Simulation summary

According to r2SCAN on r2SCAN+rVV10 geometries, a freestanding HfO2 membrane with (111) faces and 5 cation layers, derived from the monoclinic P21/c polymorph (49 Å² surface cell, 1 HF added to each of the top and bottom faces) (remark: not checked against measurements) has a surface energy (mean of both faces, relative to the crystal and free HF at 0 K) of 0.7 J/m2, an E_rel w.r.t. monoclinic P21/c bulk and HF(g) at 0 K of 220.0 meV per cation and an E_ads per HF on the clean slab (negative if exothermic) of -2.311 eV. At the r2SCAN+rVV10 level, a free-standing (111) film of 5 cation layers cut from monoclinic (P21/c) Hf0.5Zr0.5O2 (Hf and Zr in alternate planes, at +1.5% biaxial strain, bare) (remark: not checked against measurements) shows a surface energy (mean of both faces, relative to the equally strained crystal) of 1.7 J/m2, a relative energy (unstrained monoclinic P21/c bulk taken as zero) of 548.2 meV per cation, an E_bulk(parent crystal, same strain) − E_bulk(monoclinic P21/c, unstrained) of 15.5 meV per cation and a magnitude of the vacuum-level step across the film of 0.00 eV. At the LDA on r2SCAN+rVV10 geometries level, a freestanding ZrO2 membrane with (001) faces and 8 cation layers, derived from the monoclinic P21/c polymorph (bare slab, in-plane cell relaxed, areas from the unrelaxed cell) (remark: not checked against measurements) shows a surface energy (mean of both faces) of 1.7 J/m2, an excess energy over the monoclinic bulk crystal (space group P21/c) of 347.1 meV per cation and a magnitude of the vacuum-level step across the film of 0.00 eV. According to PBEsol on r2SCAN+rVV10 geometries, a freestanding rutile-type TiO2 (P42/mnm) nanosheet with (110) faces and a thickness of 4 cation layers (2 adsorbed HF per face in a 2×1 cell (38 Å²)) (remark: not checked against measurements) has a surface energy (mean of both faces, relative to the crystal and free HF at 0 K) of -0.5 J/m2 and an E_ads per HF on the clean slab (negative if exothermic) of -1.173 eV.